Within rev-vdW-DF2, Ru(hfac)2(CO)2 adsorbed on Ru(0001) precovered with 23.9 B per nm² (1.59 nm² cell, hfac: hexafluoroacetylacetonate) (remark: this method missed its lab check on clean surfaces; the search may have missed a lower arrangement of the layer) is found to have a binding energy to the surface (negative if bound) of -1.19 eV.
Within r2SCAN+rVV10//rev-vdW-DF2, CH4 adsorbed on Si-terminated PtSi(011) (axes b < a < c) precovered with 3.8 CH3 per nm² (1.58 nm² cell) (remark: the same calculation in rev-vdW-DF2 missed its lab check on clean surfaces) is found to have a binding energy to the surface (negative if bound) of -0.19 eV and a change in E_ads with respect to the pristine surface (positive = less strongly bound) of -0.03 eV.
cyclo[CH(CH3)CH2CH2CH2CH2] adsorbed on Rh(100) was studied in r2SCAN+rVV10//rev-vdW-DF2 (remark: the same calculation in rev-vdW-DF2 missed its lab check), where its binding energy to the surface (negative if bound) equals -0.98 eV and its formation energy relative to CH₄(g) and H₂(g) equals 3.57 eV.
Within rev-vdW-DF2, Co(acac)2 adsorbed on Si-terminated CoSi2(111) precovered with 5.4 Cl per nm² (1.49 nm² cell, acac: acetylacetonate) (remark: this method missed its lab check on clean surfaces) is found to have a binding energy to the surface (negative if bound) of -2.49 eV.